First-principles data

[r2SCAN+rVV10] C₄H₁₀O₂SSn in Pnma: electrons per atom (filled shells, Sn 5s) = 1.1, band centre from the valence band top (filled shells, Sn 5s) = -6.57 eV, electrons per atom (filled shells, Sn 5p) = 1.5, band centre from the valence band top (filled shells, Sn 5p) = -3.84 eV, electrons per atom (filled shells, H 1s) = 0.7, band centre from the valence band top (filled shells, H 1s) = -5.49 eV
[r2SCAN] EuYbSn in P6₃/mmc: states at the Fermi level = 0.98 per eV per atom
[r2SCAN] K₃DyV₂O₈ in P3̄m1: mean Bader charge (K) = 0.87 e, mean Bader charge (Dy) = 2.24 e, mean Bader charge (V) = 2.24 e, mean Bader charge (O) = -1.17 e
[r2SCAN] Ca2In5Ga in I4/mmm: volume = 24.8 Å³ per atom